First-principles data

tetragonal PrZnAsO [P4/nmm, tetragonal]
functional: r²SCAN
average surface energy of the equilibrium crystal shape: 0.72 J/m2
equilibrium crystal shape (ECS) flatness: 1.26
crystal elongation from the Wulff construction: 1
sphericity Ψ of the equilibrium particle shape: 0.83
energy of formation of a 5 nm nanocrystal: -1.853 eV atom⁻¹

cubic double perovskite Sr₂AlSbO₆
functional: r²SCAN
average surface energy of the equilibrium crystal shape: 1.45 J/m2
equilibrium crystal shape (ECS) flatness: 1
crystal elongation from the Wulff construction: 1
sphericity Ψ of the equilibrium particle shape: 0.96
energy of formation of a 5 nm nanocrystal: -2.653 eV atom⁻¹

monoclinic Ge [C2/m, monoclinic]
functional: r2SCAN+rVV10
average surface energy of the equilibrium crystal shape: 1.03 J/m2
area fraction of the dominant facet family in the Wulff shape: 36 %
equilibrium crystal shape (ECS) flatness: 1.33
crystal elongation from the Wulff construction: 1.03
sphericity Ψ of the equilibrium particle shape: 0.90
energy of formation of a 5 nm nanocrystal: 0.244 eV atom⁻¹
experiment: Ge (Fd-3m): surface energy 1.06 J/m² ({111} implied)

rhombohedral Ca₃C₁₆Cl₂ [R3̄m, rhombohedral]
functional: r2SCAN+rVV10
average surface energy of the equilibrium crystal shape: 1.10 J/m2
area fraction of the dominant facet family in the Wulff shape: 44 %
equilibrium crystal shape (ECS) flatness: 3.15
crystal elongation from the Wulff construction: 1
energy of formation of a 5 nm nanocrystal: -0.301 eV atom⁻¹

ZrCl4 [P21212]
functional: r2SCAN+rVV10
remark: with most of the surface rearranged
average surface energy of the equilibrium crystal shape: 0.12 J/m2
area fraction of the dominant facet family in the Wulff shape: 37 %
equilibrium crystal shape (ECS) flatness: 1.01
crystal elongation from the Wulff construction: 1.34
sphericity Ψ of the equilibrium particle shape: 0.85
energy of formation of a 5 nm nanocrystal: -2.101 eV atom⁻¹

tetragonal ZnAs₂O₄ [P4₂/mbc, tetragonal]
functional: r2SCAN+rVV10
average surface energy of the equilibrium crystal shape: 0.49 J/m2
area fraction of the dominant facet family in the Wulff shape: 53 %
equilibrium crystal shape (ECS) flatness: 1
crystal elongation from the Wulff construction: 1.57
sphericity Ψ of the equilibrium particle shape: 0.88
energy of formation of a 5 nm nanocrystal: -1.359 eV atom⁻¹

K2Ba5Nb8O26 [C2/m]
functional: r²SCAN
average surface energy of the equilibrium crystal shape: 0.27 J/m2
area fraction of the dominant facet family in the Wulff shape: 81 %
equilibrium crystal shape (ECS) flatness: 7.29
crystal elongation from the Wulff construction: 1.04
energy of formation of a 5 nm nanocrystal: -2.963 eV atom⁻¹

orthorhombic PbO₂ [Pbca, orthorhombic]
functional: r²SCAN
average surface energy of the equilibrium crystal shape: 0.83 J/m2
equilibrium crystal shape (ECS) flatness: 1.04
crystal elongation from the Wulff construction: 1.12
energy of formation of a 5 nm nanocrystal: -0.840 eV atom⁻¹

hexagonal B₂O₃ [P6̄, hexagonal]
functional: r²SCAN
average surface energy of the equilibrium crystal shape: 0.56 J/m2
area fraction of the dominant facet family in the Wulff shape: 71 %
equilibrium crystal shape (ECS) flatness: 1
crystal elongation from the Wulff construction: 2.14
sphericity Ψ of the equilibrium particle shape: 0.86
energy of formation of a 5 nm nanocrystal: -2.421 eV atom⁻¹
experiment: B2O3 (phase not stated): mean surface energy 0.096 J/m² (solid)

hexagonal CdAl₈B₁₄ [P6̄m2, hexagonal]
functional: r²SCAN
average surface energy of the equilibrium crystal shape: 0.81 J/m2
area fraction of the dominant facet family in the Wulff shape: 57 %
equilibrium crystal shape (ECS) flatness: 3.83
crystal elongation from the Wulff construction: 1
energy of formation of a 5 nm nanocrystal: 0.069 eV atom⁻¹

orthorhombic CsCuSnSe₃ [Cmcm, orthorhombic]
functional: r2SCAN+rVV10
average surface energy of the equilibrium crystal shape: 0.36 J/m2
equilibrium crystal shape (ECS) flatness: 1.1
crystal elongation from the Wulff construction: 1.08
sphericity Ψ of the equilibrium particle shape: 0.94
energy of formation of a 5 nm nanocrystal: -0.592 eV atom⁻¹

hexagonal MoP, face: (0 0 1)
functional: r²SCAN
average surface energy of the equilibrium crystal shape: 2.20 J/m2
equilibrium crystal shape (ECS) flatness: 1.02
crystal elongation from the Wulff construction: 1
sphericity Ψ of the equilibrium particle shape: 0.95
energy of formation of a 5 nm nanocrystal: -0.460 eV atom⁻¹
area fraction of {0001} facets in the Wulff shape: 3 %

cubic Hg₃Te₂Br₂ [I2₁3, cubic]
functional: r2SCAN+rVV10
remark: with most of the surface rearranged
average surface energy of the equilibrium crystal shape: 0.36 J/m2
equilibrium crystal shape (ECS) flatness: 1
crystal elongation from the Wulff construction: 1
sphericity Ψ of the equilibrium particle shape: 0.95
energy of formation of a 5 nm nanocrystal: -0.320 eV atom⁻¹

rhombohedral Li₆Sr₂PbO₆ [R3̄, rhombohedral]
functional: r²SCAN
average surface energy of the equilibrium crystal shape: 0.46 J/m2
area fraction of the dominant facet family in the Wulff shape: 96 %
equilibrium crystal shape (ECS) flatness: 1
crystal elongation from the Wulff construction: 1.3
sphericity Ψ of the equilibrium particle shape: 0.81
energy of formation of a 5 nm nanocrystal: -2.008 eV atom⁻¹

tetragonal PrCoGe [P4/nmm, tetragonal], face: (0 0 1)
functional: r²SCAN
average surface energy of the equilibrium crystal shape: 0.89 J/m2
equilibrium crystal shape (ECS) flatness: 2.18
crystal elongation from the Wulff construction: 1
energy of formation of a 5 nm nanocrystal: -0.416 eV atom⁻¹

trigonal Ti₄Hg₂C₃ [P3̄m1, trigonal]
functional: r²SCAN
average surface energy of the equilibrium crystal shape: 1.29 J/m2
area fraction of the dominant facet family in the Wulff shape: 46 %
equilibrium crystal shape (ECS) flatness: 1.66
crystal elongation from the Wulff construction: 1
sphericity Ψ of the equilibrium particle shape: 0.82
energy of formation of a 5 nm nanocrystal: -0.606 eV atom⁻¹

orthorhombic ScCu [Cmcm, orthorhombic]
functional: r²SCAN
average surface energy of the equilibrium crystal shape: 1.43 J/m2
area fraction of the dominant facet family in the Wulff shape: 32 %
equilibrium crystal shape (ECS) flatness: 1.01
crystal elongation from the Wulff construction: 1.17
sphericity Ψ of the equilibrium particle shape: 0.95
energy of formation of a 5 nm nanocrystal: -0.041 eV atom⁻¹

cubic Sr₄Sb₆O₁₉ [I23, cubic]
functional: r2SCAN+rVV10
remark: with most of the surface rearranged
average surface energy of the equilibrium crystal shape: 1.46 J/m2
equilibrium crystal shape (ECS) flatness: 1
crystal elongation from the Wulff construction: 1
sphericity Ψ of the equilibrium particle shape: 0.96
energy of formation of a 5 nm nanocrystal: -2.047 eV atom⁻¹

orthorhombic NaBeB₃O₆ [C222₁, orthorhombic]
functional: r²SCAN
average surface energy of the equilibrium crystal shape: 0.49 J/m2
equilibrium crystal shape (ECS) flatness: 1.05
crystal elongation from the Wulff construction: 1.05
sphericity Ψ of the equilibrium particle shape: 0.92
energy of formation of a 5 nm nanocrystal: -2.518 eV atom⁻¹

ZrSi [Cmcm]
functional: r²SCAN
average surface energy of the equilibrium crystal shape: 1.17 J/m2
area fraction of the dominant facet family in the Wulff shape: 66 %
equilibrium crystal shape (ECS) flatness: 1.18
crystal elongation from the Wulff construction: 1.02
sphericity Ψ of the equilibrium particle shape: 0.83
energy of formation of a 5 nm nanocrystal: -0.603 eV atom⁻¹

orthorhombic Ta [Pmma, orthorhombic]
functional: r²SCAN
average surface energy of the equilibrium crystal shape: 2.64 J/m2
area fraction of the dominant facet family in the Wulff shape: 25 %
equilibrium crystal shape (ECS) flatness: 1.04
crystal elongation from the Wulff construction: 1.02
sphericity Ψ of the equilibrium particle shape: 0.95
energy of formation of a 5 nm nanocrystal: 0.435 eV atom⁻¹
experiment: Ta (bcc, Im-3m): mean surface energy 2.9 J/m² (value for 0 K)

trigonal HgZn₃Si₁₂P₃ [P3̄1m, trigonal]
functional: r2SCAN+rVV10
average surface energy of the equilibrium crystal shape: 0.48 J/m2
area fraction of the dominant facet family in the Wulff shape: 73 %
equilibrium crystal shape (ECS) flatness: 5.06
crystal elongation from the Wulff construction: 1
sphericity Ψ of the equilibrium particle shape: 0.61
energy of formation of a 5 nm nanocrystal: 0.074 eV atom⁻¹

tetragonal NaNb₉W₄S₂ [P4/mmm, tetragonal]
functional: r²SCAN
average surface energy of the equilibrium crystal shape: 0.81 J/m2
area fraction of the dominant facet family in the Wulff shape: 74 %
equilibrium crystal shape (ECS) flatness: 5.31
crystal elongation from the Wulff construction: 1
sphericity Ψ of the equilibrium particle shape: 0.59
energy of formation of a 5 nm nanocrystal: -0.135 eV atom⁻¹

rhombohedral MgTa₂F₁₂ [R3̄, rhombohedral]
functional: r²SCAN
remark: with most of the surface rearranged
average surface energy of the equilibrium crystal shape: 0.24 J/m2
area fraction of the dominant facet family in the Wulff shape: 46 %
equilibrium crystal shape (ECS) flatness: 1.04
crystal elongation from the Wulff construction: 1
sphericity Ψ of the equilibrium particle shape: 0.92
energy of formation of a 5 nm nanocrystal: -3.555 eV atom⁻¹